DFT results

CuPt₃La₂Sb₄ (P4̄m2, #115) by r2SCAN meta-GGA → La 5d partial density of states at the Fermi level per eV per La atom 0.34, La 4f partial density of states at the Fermi level per eV per La atom 0.096, Pt 5d partial density of states at the Fermi level per eV per Pt atom 0.19, Cu 3d partial density of states at the Fermi level per eV per Cu atom 0.077, Sb 5s partial density of states at the Fermi level per eV per Sb atom 0.027, Sb 5p partial density of states at the Fermi level per eV per Sb atom 0.23
kojonenite (SnPd₇Te₂) by r2SCAN meta-GGA → 4d orbital population per Pd atom (occupied states) 9.3, E_F-referenced center of mass of the occupied Pd 4d partial DOS -3.04 eV, 5s orbital population per Sn atom (occupied states) 1.4, E_F-referenced center of mass of the occupied Sn 5s partial DOS -8.18 eV, 5p orbital population per Sn atom (occupied states) 2.5, E_F-referenced center of mass of the occupied Sn 5p partial DOS -4.19 eV
Mn2CoSb (Imm2) by r2SCAN meta-GGA → cobalt electric field gradient (V_zz) 1.80 ×10²¹ V/m², electric field gradient asymmetry η at the cobalt nucleus 0.16, magnitude of the Co quadrupole coupling constant 18.3 MHz, highest-frequency Co NQR line 3.91 MHz, antimony electric field gradient (V_zz) 10.4 ×10²¹ V/m², electric field gradient asymmetry η at the antimony nucleus 0.08
PbSrBaBr₆ (P3̄1c, #163) by r²SCAN+rVV10 → mean Bader effective charge Q_B of Ba 1.59 e, mean Bader effective charge Q_B of Sr 1.59 e, mean Bader effective charge Q_B of Pb 1.22 e, mean Bader effective charge Q_B of Br -0.73 e